Compound	Space group	Method	Remark	Result
KSrSb	P4/nmm	DFT-PBE	-	atomic volume 45 Å³/atom
K2LiAgF6	Fm-3m	DFT-r2SCAN	-	crystallographic density Dx 3.75 g/cm³; energy relative to competing phases -11 meV/atom; cohesive energy 3.53 eV per atom
Rb2SbBrCl4	C2	r2SCAN+rVV10	-	formation energy per atom -1.6 eV per atom
EuNiGe	P2_1/c	DFT-r2SCAN	-	bulk modulus B0 62 GPa
TlVI4	P-1	r2SCAN+U+rVV10	the magnetic order is undecided	maximum local magnetic moment 2.03 μ_B; net magnetization 0.11 T; energy change from FM to the most stable non-FM ordering 0.0 meV per magnetic atom
KLiNi2O4	C2/m	DFT-r2SCAN	-	atomic volume 10 Å³/atom
LiRhH	P4/mmm	DFT-r2SCAN	-	net spin moment 0.0 μ_B/atom
K3Ca2H7	I4/mmm	DFT-r2SCAN	-	theoretical band gap 3.7 eV
SrGe(BO3)2	P2_1/c	DFT-r2SCAN	-	net spin moment 0.0 μ_B/atom
NaLi2BiS3	P3m1	r2SCAN+rVV10	-	formation energy per atom -1.1 eV per atom
AlAcTeO6	P312	DFT-HSE06	-	theoretical smallest direct band-gap energy Eg,dir 5.57 eV; crystallographic density Dx 6.54 g/cm³
Ba2FeTaO6	Fm-3m	DFT-r2SCAN	-	net spin moment 0.0 μ_B/atom
Fe7RhN2	Fm-3m	DFT-r2SCAN	-	atomic volume 11 Å³/atom
Li2MnN2	I-42d	DFT-r2SCAN	-	maximum local magnetic moment 1.97 μ_B; net magnetization 0.00 T; magnitude of the spin polarisation of the Fermi-level density of states 0.0 %
P2S16	Cm	r2SCAN+D4	-	atomic volume 29 Å³/atom
RbSrBrCl2	P4/mbm	r2SCAN+rVV10	-	formation energy per atom -2.5 eV per atom